Formula & Method & Remark & Log10 of the desorption rate constant in s⁻¹ (200 °C) & Log10 of the desorption rate constant in s⁻¹ (300 °C) & Log10 of the desorption rate constant in s⁻¹ (400 °C) \\
\hline
AlHI2 on Al-terminated Al3Ti(110) & detailed balance with unit sticking on rev-vdW-DF2 & this method missed its lab check on binding energies & -6.5 & -2.4 & 0.5 \\
PF3 adsorbed on Ni/Si-terminated NiSi(111) & detailed balance with unit sticking on optB88-vdW//rev-vdW-DF2 & the same calculation in rev-vdW-DF2 missed its lab check on binding energies & 8.8 & 10.1 & 10.9 \\
H2O/Rh(211) adsorption system & detailed balance with unit sticking on RPBE//rev-vdW-DF2 & the same calculation in rev-vdW-DF2 missed its lab check on binding energies & 12.8 & 13.0 & 13.2 \\
C2H4 adsorbed on Si-terminated tetragonal MoSi2(112) & detailed balance with unit sticking on RPBE//rev-vdW-DF2 & the same calculation in rev-vdW-DF2 missed its lab check on binding energies & 10.2 & 11.4 & 12.2 \\